First-principles data

Task: estimate the MACE-MPA-0 (machine-learned potential) result for NiFe [P2/m] (+2.25% shear strain between [100] and [010]).
Answer: energy relative to the unstrained cell 1.551 meV/atom and shear stress 1.933 GPa

Task: estimate the MACE-MPA-0 (machine-learned potential) result for PbSiGe₂ [P3m1] (-2% biaxial strain in the (11-20) plane).
Answer: energy relative to the unstrained cell 6.626 meV/atom and mean in-plane stress, positive in tension -2.040 GPa

Task: estimate the MACE-MPA-0 (machine-learned potential) result for Nb2AsP [Cc] (+1.6% biaxial strain in the (001) plane).
Answer: energy relative to the unstrained cell 9.141 meV/atom and mean in-plane stress, positive in tension 5.364 GPa

Task: estimate the Stillinger-Weber (force field) result for zincblende CdS (-1% uniaxial strain along [001]).
Answer: energy relative to the unstrained cell 0.690 meV/atom and uniaxial stress, positive in tension -0.888 GPa

Q: What does PBEsol give for CdZn₅O₆ [Cm] (+1.6% uniaxial strain along [001], other dimensions held)?
A: The energy relative to the unstrained cell is 1.595 meV/atom and the uniaxial stress, positive in tension is 2.869 GPa.

Task: estimate the LDA result for chalcopyrite MgSiN₂ (-2.4% biaxial strain in the (001) plane).
Answer: energy relative to the unstrained cell 6.798 meV/atom and mean in-plane stress, positive in tension -4.486 GPa

Task: estimate the SevenNet-l3i5 (machine-learned potential) result for HfZrVN₃ [Imm2] (+2% biaxial strain in the (001) plane).
Answer: energy relative to the unstrained cell 10.77 meV/atom and mean in-plane stress, positive in tension 7.670 GPa

Task: estimate the rVV10 result for Sb₂S₃ [R-3m] (-1.5% biaxial strain in the (0001) plane, other dimensions held).
Answer: energy relative to the unstrained cell 4.556 meV/atom and mean in-plane stress, positive in tension -2.001 GPa

Q: What does PBEsol give for Ti2Ni2GeSi [P21/m] (+1% biaxial strain in the (010) plane, other dimensions held)?
A: The energy relative to the unstrained cell is 3.168 meV/atom and the mean in-plane stress, positive in tension is 3.888 GPa.

Task: estimate the PBE result for Li₂ClI [R-3m] (-3.6% biaxial strain in the (10-10) plane).
Answer: energy relative to the unstrained cell 6.989 meV/atom and mean in-plane stress, positive in tension -1.291 GPa

Task: estimate the PET-MAD-S 1.6 (machine-learned potential) result for W₂ReO₉ [P-3m1] (+0.8% biaxial strain in the (0001) plane).
Answer: energy relative to the unstrained cell 1.603 meV/atom and mean in-plane stress, positive in tension 2.310 GPa

Task: estimate the rev-vdW-DF2 result for TaNbAl₁₀ [P312] (+2.25% biaxial strain in the (0001) plane).
Answer: energy relative to the unstrained cell 6.683 meV/atom and mean in-plane stress, positive in tension 2.908 GPa